Calculated properties

r2SCAN+rVV10 run on Ag4Sb3Se8 (R-3m) finished: band centre from the Fermi level (filled shells, Se 4p) = -2.98 eV
r²SCAN run on YZr2As3 (Immm) finished: band centre from the Fermi level (filled shells, As 4p) = -3.71 eV
r2SCAN+rVV10 run on Ag2AlTeSe4 (P1) finished: band centre from the Fermi level (filled shells, Te 5p) = -3.58 eV, electrons per atom (filled shells, Se 4p) = 4.6, band centre from the Fermi level (filled shells, Se 4p) = -2.87 eV
r2SCAN+rVV10 run on BaAg2ScSe4 (I222) finished: band centre from the Fermi level (filled shells, Se 4p) = -2.06 eV
r2SCAN+rVV10 run on BaY5Bi6 (C2/m) finished: band centre from the Fermi level (filled shells, Bi 6p) = -1.58 eV
r2SCAN+rVV10 run on Y5Sb4S (I4/m) finished: band centre from the Fermi level (filled shells, S 3p) = -4.79 eV
r²SCAN run on KMnHfS3 (Cmcm) finished: band centre from the Fermi level (filled shells, S 3p) = -4.52 eV
r2SCAN+rVV10 run on MnSbSe3 (Pnma) finished: band centre from the Fermi level (filled shells, Se 4p) = -3.27 eV